We ran HSE06+D3(BJ) on Cd₅HgS₄Se₂ [C2] (remark: doubtful: it includes the strain energy of another functional's geometry) and found that its excess enthalpy over a mechanical mixture of C2 Hg₃S₂Se and C2 Cd₃S₂Se is 7.665 meV/atom.